Computed values

| crystal | space group | theory | maximum root-mean-square z component of the instantaneous local moment in DMFT [μ_B] | max. long-lived local moment m_z (DMFT, PM phase) [μ_B] | paramagnetic bandgap E_g calculated with DMFT [eV] |
|---|---|---|---|---|---|
| MgV2O5 | Cmcm, no. 63 | PBEsol+DMFT at 600 K, paramagnetic | 1.59 | 1.02 | 0.97 |